Calculated properties

crystal; system; functional; remark; result
Si2H6* → 2 SiH3* step on the Si-terminated NiSi2(111) surface at a precoverage of 5.2 CH2CHCH2 per nm²; 1.15 nm² surface supercell; harmonic transition-state theory on optB88-vdW//rev-vdW-DF2; "the same calculation in rev-vdW-DF2 missed its lab check on clean surfaces' barriers; the surface itself rearranges; the layer has a lower arrangement that the search missed; counts from the reactant's rearranged layer; the search may have missed a lower arrangement of the layer; no saddle, and the path may rise further"; log10 of the reverse rate constant in s⁻¹ at 300 °C, per site at unit coverages -6.2
decomposition of the SiH adsorbate to H and Si adatoms on rhodium (100); -; RPBE//rev-vdW-DF2; the saddle is mainly another motion than the bond's breaking; intrinsic activation energy of the surface step, from the adsorbed reactant 0.60 eV